Simulation summary

Compound	Space group	System	Method	Remark	Surface energy γ [J m-2]
Nb2Co2In	P4/mbm	(100) surface, 3.5 Å film	r2SCAN+rVV10	-	2.34
Ca$_{4}$ZnAl(1 1 0) surface	P4/mmm, no. 123	slab thickness = 5.2 Å	r2SCAN meta-GGA	-	0.61
LaCoZn(10$\bar{1}$0) surface	P$\bar{6}$2m, no. 189	slab thickness = 18.2 Å	DFT (PBEsol)	-	1.22
zinc metagermanate ilmenite(10$\bar{1}$1) surface	-	slab thickness = 16.5 Å	SevenNet-l3i5 (machine-learned potential)	-	1.16
wurtzite-derived Mg$_{2}$SbN$_{3}$(1 0 0) surface	Cmc2$_{1}$, no. 36	slab thickness = 5.1 Å	HSE06 hybrid DFT	-	1.36
Mn2NiAl3	P4/mmm	(101) surface, 8.0 Å film	r2SCAN meta-GGA	-	1.96
ZrRhGe	Pnma	(010) surface, 6.0 Å film	DFT-LDA	doubtful: it includes the strain energy of another functional's geometry	2.36
Sc3Ru2Cu	P4/mmm	(110) surface, 9.1 Å film	DFT-LDA	doubtful: it includes the strain energy of another functional's geometry	2.00
Mg$_{2}$RhAu(1 1 0) surface	P4/mmm, no. 123	slab thickness = 13.7 Å	DFT (PBEsol)	-	1.33
V8Mo	I4/mmm	(101) surface, 5.6 Å film	PET-MAD-S 1.6 (machine-learned potential)	-	2.94
Sr$_{4}$BiTe$_{2}$Br(1 0 0) surface	I4/mmm, no. 139	slab thickness = 16.4 Å	r2SCAN meta-GGA	-	0.34
Sc$_{2}$Pt$_{4}$AlGe(0 1 0) surface	Amm2, no. 38	slab thickness = 3.5 Å	r2SCAN+SOC	doubtful: it includes the strain energy of another functional's geometry	1.55
Ba$_{2}$LaRh(1 0 0) surface	P4/nmm, no. 129	slab thickness = 12.3 Å	HISS+SOC	doubtful: it includes the strain energy of another functional's geometry	0.55
CaSc2Pt3	P4/mmm	(110) surface, 9.2 Å film	MS-B86bl	doubtful: it includes the strain energy of another functional's geometry	1.05
LaYInGa	F-43m	(110) surface, 10.5 Å film	HSE06 hybrid DFT	doubtful: it includes the strain energy of another functional's geometry	0.92
Ag$_{3}$Ga$_{2}$(0001) surface	R$\bar{3}$, no. 148	slab thickness = 10.7 Å	DFT-LDA	doubtful: it includes the strain energy of another functional's geometry	0.62
TiSnS4	P21/c	(001) surface, 9.1 Å film	r2SCAN+SOC	-	-0.14
Hf$_{3}$TiAs$_{4}$(11$\bar{2}$0) surface	P3m1, no. 156	slab thickness = 5.6 Å	SOGGA	doubtful: it includes the strain energy of another functional's geometry	1.78
MgPd6Ga8	R-3	(10-11) surface, 11.8 Å film	MS-PBEl	doubtful: it includes the strain energy of another functional's geometry	1.27
Pd$_{4}$As(0 0 1) surface	P$\bar{4}$2$_{1}$c, no. 114	slab thickness = 11.3 Å	r2SCAN+SOC	doubtful: it includes the strain energy of another functional's geometry	1.54
MoMn$_{2}$Ga(1 1 0) surface	Fm$\bar{3}$m, no. 225	slab thickness = 4.1 Å	r2SCAN meta-GGA	doubtful	1.72
YHf$_{5}$N$_{6}$(0 1 0) surface	C2/m, no. 12	slab thickness = 9.6 Å	vdW-DF-cx	doubtful: it includes the strain energy of another functional's geometry	3.52
bismuth oxide(0 1 0) surface	Pbcn, no. 60	slab thickness = 7.8 Å	HISS	doubtful: it includes the strain energy of another functional's geometry	0.20
RuPtP(1 1 0) surface	F$\bar{4}$3m, no. 216	slab thickness = 7.8 Å	PET-MAD-S 1.6 (machine-learned potential)	-	1.86